Calculated properties

DD-r2SCAN gives W on In's site next to interstitial O in InGaZnO4 (P2/m) (with its cations ordered, on the In site with 6 O neighbours at a mean 2.19 Å, net spin 0 μB at charge +1 and 1 μB at charge 0, in a metastable form at charge +1) (remark: such values missed their lab check) a vertical absorption energy for exciting an electron from the defect at charge 0 to the conduction band of 1.95 eV and a photon energy of vertical emission on hole capture at charge 0, if radiative of 2.13 eV. DFT-HSE06 gives interstitial Ta in α-Al2O3 (R-3c) (net spin 2 μB at charge -1 and 1 μB at charge -2, in a metastable form at charge -2) (remark: one charge is never the lowest (negative U); the spin is unsure; such energies were too low in their lab check) a vertical absorption energy for exciting an electron from the defect at charge -2 to the conduction band of 2.20 eV and a photon energy of vertical emission on hole capture at charge -2, if radiative of 5.91 eV. DFT-r2SCAN predicts that the v_O-N_O associate in monoclinic gallium sesquioxide (on the O site with 3 Ga neighbours at a mean 1.91 Å and the O site with 4 Ga neighbours at a mean 2.01 Å, net spin 0 μB at charge +1 and 1 μB at charge 0, in a metastable form at charge +1) (remark: one charge is never the lowest (negative U); such energies were too low in their lab check) has a vertical absorption energy for exciting an electron from the defect at charge 0 to the conduction band of 2.21 eV. DD-r2SCAN gives the Lu_Hf-In_Hf associate in m-hafnium(IV) oxide (net spin 0 μB at charge 0 and 1 μB at charge -1) (remark: one charge is never the lowest (negative U); the host also self-traps holes; such values missed their lab check) a vertical optical transition energy for hole ionization at q = 0 of 6.24 eV. DFT-r2SCAN gives the point defect Os_In in c-diindium trioxide (on the In site with 6 O neighbours at a mean 2.18 Å, net spin 3 μB at charge +2 and 2 μB at charge +1) (remark: such energies were too low in their lab check) a vertical absorption energy for exciting an electron from the defect at charge +1 to the conduction band of 0.75 eV. DFT-HSE06 gives Ca on Y's site in cubic Y2O3 (Ia-3) (on the Y site with 6 O neighbours at a mean 2.28 Å, net spin 1 μB at charge 0 and 0 μB at charge -1) (remark: the same atoms are lower as another defect; the host also self-traps holes; such energies were too low in their lab check) a vertical optical transition energy for hole ionization at q = 0 of 1.87 eV. DFT-r2SCAN gives the point defect Sb_Hf in ordered Hf0.5Zr0.5O2 (Pc, no. 7) (net spin 0 μB at charge -3 and 1 μB at charge -4, in a metastable form at charge -4) (remark: one charge is never the lowest (negative U); the same atoms are lower as another defect; one charge would lose its carrier to a band; such energies were too low in their lab check) a vertical absorption energy for exciting an electron from the defect at charge -4 to the conduction band of 1.17 eV. DD-r2SCAN gives the point defect N_i in zinc blende gallium monoarsenide (F-43m, no. 216) (net spin 1 μB at charge 0 and 0 μB at charge -1) (remark: such values missed their lab check) a vertical absorption energy for exciting an electron from the defect at charge -1 to the conduction band of 0.80 eV and a photon energy of vertical emission on hole capture at charge -1, if radiative of 0.54 eV. DD-r2SCAN predicts that the point defect Si_La in hexagonal lanthanum sesquioxide (net spin 1 μB at charge 0 and 0 μB at charge -1, in a metastable form at charge -1) (remark: one charge is never the lowest (negative U); depends on the cell's size; such values missed their lab check) has a vertical absorption energy for exciting an electron from the defect at charge -1 to the conduction band of 1.38 eV. HISS predicts that N on O's site in anatase TiO2 (I41/amd) (net spin 1 μB at charge +2 and 0 μB at charge +1, in a metastable form at charge +2) (remark: one charge is never the lowest (negative U); such values missed their lab check) has a vertical absorption energy for exciting an electron from the defect at charge +1 to the conduction band of 2.89 eV. DD-r2SCAN predicts that the Li_i-Zr_Si associate in alpha-quartz silicon(IV) oxide (net spin 1 μB at charge 0 and 0 μB at charge -1) (remark: a lower electronic state was found; such values missed their lab check) has a vertical absorption energy for exciting an electron from the defect at charge -1 to the conduction band of 6.21 eV and a photon energy of vertical emission on hole capture at charge -1, if radiative of 4.37 eV. HISS gives the point defect Ag_Zr in monoclinic zirconium(IV) oxide (P21/c, no. 14) (net spin 1 μB at charge +2 and 0 μB at charge +1, in a metastable form at charge +1) (remark: the same atoms are lower as another defect; the host also self-traps holes; such values missed their lab check) a vertical optical transition energy for hole ionization at q = +2 of 2.18 eV. DFT-r2SCAN gives Sb on Hf's site in HfSiO4 (I41/amd) (net spin 1 μB at charge -2 and 0 μB at charge -3) (remark: one charge is never the lowest (negative U); a lower electronic state was found; such energies were too low in their lab check) a vertical absorption energy for exciting an electron from the defect at charge -3 to the conduction band of 2.86 eV and a photon energy of vertical emission on hole capture at charge -3, if radiative of 3.13 eV. DFT-HSE06 gives the N_i-S_C associate in 4H-carborundum (on the hexagonal site of C, net spin 1 μB at charge 0 and 0 μB at charge -1, in a metastable form at charge -1) (remark: one charge is never the lowest (negative U); one charge would lose its carrier to a band; such energies were too low in their lab check) a vertical absorption energy for exciting an electron from the defect at charge -1 to the conduction band of 0.36 eV and a photon energy of vertical emission on hole capture at charge -1, if radiative of 2.78 eV.